- ordered Ga0.2Al0.8P in Imm2, No. 44, neutral Al vacancy (site 1 of 2), 30-atom cell, from the pure elements: PET-OMat-S+D3(BJ) (machine-learned potential) E_f 5.2 eV
- HfSiO4 in Cmmm, No. 65, neutral Si vacancy, 24-atom cell, from the pure elements: RPBE (remark: doubtful: it includes the strain energy of another functional's geometry) E_f 11.3 eV
- SnGe2SeTe2 in P3m1, No. 156, neutral Te self-interstitial, 24-atom cell, from the pure elements: AM05 E_f 2.5 eV
- NbSi2 in P3_212, No. 153, neutral Nb vacancy, 27-atom cell, Nb-rich: DFT (PBEsol) E_f 4.1 eV
- willemite-II Si3N4, neutral N vacancy, 28-atom cell, Si-rich: PET-OMat-S (machine-learned potential) E_f 2.7 eV
- TiGaAl in I4_1md, No. 109, neutral Ti vacancy (next to 6 Al, 4 Ga and 2 Ti), 24-atom cell, from the pure elements: DFT (PBEsol) E_f 2.0 eV
- A15 Nb3Ir, neutral Nb vacancy, 32-atom cell, Ir-rich: r2SCAN meta-GGA E_f 2.7 eV
- IrCo2 in P-3m1, No. 164, neutral antisite Co on the Ir sublattice, 27-atom cell, Ir-rich: DFT (PBEsol) (remark: not the ground state) E_f -0.3 eV
- Si3CGe2 in P3m1, neutral Si interstitial, 24-atom cell, from the pure elements: DFT (PBE) (remark: doubtful: it includes the strain energy of another functional's geometry) E_f 1.3 eV
- NbMoSe3Te in P3m1, No. 156, neutral Se vacancy (site 2 of 3), under +0.8% of biaxial strain in the (0001) plane (on the ordered crystal's own axes), 24-atom cell, from the pure elements: rev-vdW-DF2 E_f 2.6 eV
- Ta in Im-3m, neutral Ta vacancy, 32-atom cell, from the pure elements: DFT (PBEsol) E_f 3.0 eV [observed: Ta (Im-3m): vacancy formation energy = 2.8 eV (monovacancy formation enthalpy, positron annihilation)]
- Nb2CN in Pmm2, No. 25, neutral H interstitial defect, 32-atom cell, from the pure elements: r2SCAN meta-GGA (remark: doubtful: it includes the strain energy of another functional's geometry) E_f -0.1 eV
- cubic SrTiO3 in Pm-3m, neutral Ti vacancy, 40-atom cell, from the pure elements: PET-OMat-S (machine-learned potential) E_f 14.4 eV
- SnSSe, neutral antisite S on the Sn sublattice (next to 2 S and 4 Se) in a sheet, 36-atom cell, from the pure elements: r2SCAN meta-GGA (remark: doubtful: it includes the strain energy of another functional's geometry) E_f 2.9 eV
- GaAl5As6 in C2/m, No. 12, neutral As self-interstitial, 36-atom cell, from the pure elements: r2SCAN meta-GGA (remark: doubtful: it includes the strain energy of another functional's geometry) E_f 1.5 eV
- PtNiSi2 in P4mm, No. 99, neutral Si vacancy (next to 2 Ni, 4 Pt and 4 Si), 32-atom cell, from the pure elements: DFT-LDA E_f 0.7 eV